## CsSnSb (R3m)
vdW-DF2 results
cell volume per atom: 46.6 Å³/atom

## Li2TaNb5O16 (P1)
MACE-MPA-0 (machine-learned potential) results
frequency of the highest optical mode at Γ in the computed cell: 848.9 1/cm
energy of mixing ΔE_mix (reference states: LiTa3O8 and LiNb3O8, both in space group C2/c): 0.542 meV atom⁻¹

## Ta2Zr2GeSi (P4mm), on the lattice of Ta2V2GeSi
DFT (LDA) results
electronic density of states near the Fermi level (within about 0.2 eV): 0.510 states/eV per atom

## CaPdGa2Sn (I4mm), on the lattice of CaPdGa2Ge
DFT-HSE06 results
lowest q = 0 optical phonon frequency ν_opt (minus sign if imaginary): 81.60 1/cm

## MgVAsO2F8 (Cm), on the lattice of MgNbVO2F8
DD-RSH-CAM results
calculated Eg: 7.97 eV

## ZrPtPb (F-43m)
DFT-r2SCAN results
electron effective mass: 0.80 mₑ

## Ba2MgSb2 (Cmc21)
DFT-r2SCAN results
directionally averaged hole effective mass (harmonic mean): 0.390 mₑ

## Na2InPS4 (I-42m)
DFT-HSE06 results
electron effective mass: 0.54 mₑ

## SnPtS2TeSe (C2/m)
HSE06+D3(BJ) results
calculated Eg (direct): 1.302 eV

## BaHfSb2O8 (C2/m)
r2SCAN+D3(BJ)-ATM results
remark: without LO-TO splitting
highest optical phonon frequency at Γ: 860 1/cm

## CaAl2B2O7 (R32), at 2 GPa
DFT-PBEsol results
remark: without LO-TO splitting
highest optical phonon frequency at Γ: 1287 1/cm

## Rb2TeBr4I2 (I4/m)
SOGGA11 results
average ε∞: 2.790
n_avg (long-wavelength limit, mean over directions): 1.670
refractive index difference ne − no: 0.113

## TaTiNb4Si4 (P4/m), +1% biaxial strain in the (001) plane, other dimensions held
SevenNet-0 (machine-learned potential) results
energy difference ΔE with respect to the unstrained lattice: 3.751 meV atom⁻¹
⟨σ∥⟩ (tension positive): 3.600 GPa

## TaTiB4 (Pmmm), 1 + 1 superlattice
DFT-r2SCAN results
electron-phonon coupling strength λ: 0.326
mean free path of electrons at 300 K: 15.86 nm

## Y2RuPtZn (Imm2)
TM results
remark: doubtful: it includes the strain energy of another functional's geometry
ΔHf: -0.64 eV atom⁻¹

## K2CrH5 (P4/mmm)
HISS results
remark: not the ground state
elastic tensor component C33: 72.56 GPa
elastic tensor component C44: 14.77 GPa
frequency of the highest optical mode at Γ in the computed cell: 1585 1/cm
largest on-site spin moment: 2.401 μB
isotropic Poisson ratio (VRH): 0.219
speed of sound (longitudinal, polycrystalline): 4.902 km s⁻¹